Calculated properties

[r2SCAN+SOC] orthorhombic AgAuCu4Ga2Te8 [Imm2] (remark: doubtful: it includes the strain energy of another functional's geometry): mixing enthalpy with respect to Amm2 AuCu2GaTe4 and Amm2 AgCu2GaTe4 = -0.267 meV per atom